crystal, system, functional, remark, P.E. w.r.t. the resting slab and a non-interacting projectile [eV]
"chlorinated monoclinic HfO2(-111), with 2.3 terminal Cl and 6.9 bridging Cl per nm²", "one impact of a neutral 25 eV Ar atom, incident along the normal, aimed at a point 0.1 Å from the highest Hf atom, on a line that passes 0.10 Å from Hf at the top and 1.27 Å from O 1.5 Å below the top, slab at 0 K, at the moment of the greatest force on the projectile", DFT-r2SCAN, "not checked against measurements; one trajectory, not a mean", 18.41
bare Pt(111) surface, "one impact of a neutral 6.8 eV Xe atom, target at 0 K, bombarded at 30° to the normal, line of incidence 1.24 and 1.32 Å from two Pt atoms in the top surface plane, when the incident particle experiences the largest force", PBEsol on r2SCAN geometries, "not checked against measurements; one trajectory, not a mean", 2.76
bare W(110) surface, "one impact of a neutral 5 eV H atom, incident perpendicular to a 0 K slab, targeted 0.1 Å from the uppermost W atom, undeflected path passing 0.10 Å from a top W atom and 1.48 Å from one 2.1 Å below the top, at the instant of peak force on the projectile", RPBE on r2SCAN geometries, "not checked against measurements; one trajectory, not a mean; leaves out the loss to the electrons, which may be larger", 5.30
Si(100)-(2×1) surface with all dimers doubly occupied by F (one per dimer atom), "one impact of a neutral 25 eV Ar atom, incident along the normal, aimed at a point 0.1 Å from the highest atom, which is F, on a line that passes 0.11 Å from F 1.5 Å above the top and 0.60 Å from Si at the top, slab at 0 K, at the moment of the greatest force on the projectile", PBEsol on r2SCAN geometries, "not checked against measurements; one trajectory, not a mean", 11.10
"bare Si0.5Ge0.5(100), with buckled dimers (p(2×2))", "one impact of a neutral 25 eV Ar atom, incident along the normal, on a line that passes 0.80 Å from Ge at the top and 1.81 Å from Ge 1.5 Å below the top, slab at 0 K, at the moment of the greatest force on the projectile", r2SCAN+rVV10 on r2SCAN geometries, "not checked against measurements; one trajectory, not a mean", 11.56
bare Mo(110) surface, "one impact of a neutral 15 eV Ar atom, incident along the normal, aimed at a point 0.1 Å from the middle of the widest gap between the top atoms, on a line that passes 1.56 Å from Mo at the top and 1.72 Å from Mo at the top, slab at 0 K, at the moment of the greatest force on the projectile", PBEsol on r2SCAN geometries, "not checked against measurements; one trajectory, not a mean", 9.27